DFT results

Crystal & Space group & Case & Method & Nearest-neighbor distance of C at the dislocation core, charge state -1 [Å] & Löwdin Q(C), core site, charge state -1 [e] & Distance from the dislocation core center to the most stable site, q = -1 [Å] & Excess Voronoi volume, in the undecorated dislocation core, of the lowest-energy site for defect charge -1 [%] \\
\hline
aluminum antimonide & F$\bar{4}$3m & Sb-site C in the core of the 30° Sb-core Shockley partial, Burgers vector 1/6⟨112⟩, line along ⟨110⟩, glide plane (111), core structure: glide set, with its core atoms paired along the line, one defect per 17.5 Å of line & r2SCAN & 2.01 & -1.04 & 4.8 & -4.5 \\
gallium arsenide & F$\bar{4}$3m & C_Ga at the Ga core of the Frank partial bounding an intrinsic stacking fault, partial with b = 1/3⟨111⟩ bounding a (111) stacking fault, ξ ∥ ⟨110⟩, lowest-energy core of those found, 1 defect per 16.0 Å of line length & r2SCAN & 2.03 & -0.61 & 1.1 & 9.4 \\